Simulation summary

a-SiN:H ([H] = 20 at.%, cell composition Si₄₄N₆₂H₂₆), reaction Si-N + H2 → Si-H + H-N of one molecule with one Si-N bond, for one representative 1.71 Å Si–N bond, attacked Si coordinated by 4 N, leaving N by 3 Si, at 117° and 126° to the breaking bond | rev-vdW-DF2 on r2SCAN+rVV10 geometries (remark: the same calculation in r2SCAN+rVV10 missed its lab check on reaction energies; the glass is a bond-switching model; the attacked bond doesn't fully break) | reaction energy ΔE referenced to the isolated molecule and the bare glass, negative if favorable: 1.97 eV
gas-phase reaction AlMe2(iBu) → AlHMe2 + Me2C=CH2 | transition-state theory on r2SCAN-D4//PBE0-D3(BJ) (remark: not checked against measurements; the saddle lies below the separated products) | log10 of the first-order rate coefficient at the high-pressure limit, in s⁻¹, at 200 °C: 2.3 | log10 of the first-order rate coefficient at the high-pressure limit, in s⁻¹, at 300 °C: 4.1 | log10 of the first-order rate coefficient at the high-pressure limit, in s⁻¹, at 400 °C: 5.4
amorphous phase of In-Ga-Zn-O with 1:3:2 cation stoichiometry, 12 O atoms (those within 4 Å of the defect) at an O vacancy (charge +2; the missing O was bonded to 3 Ga; nearest metals Ga at 1.9 Å, Ga at 1.9 Å, Ga at 2.4 Å, Zn at 2.7 Å and Zn at 3.1 Å) | DFT-r2SCAN (remark: not checked against measurements; a learned potential made the glass; without the cell's charged background, about 0.2 eV higher per unit of positive charge) | mean initial-state ΔEB(O 1s) relative to the same atoms with no defect: 0.52 eV
CoSi₂ (cobalt disilicide) (No. 225), interstitial S atom | r2SCAN + defect scattering theory (remark: not checked against measurements) | Δρ0/c in the dilute limit: 7.35 μΩ cm per at.%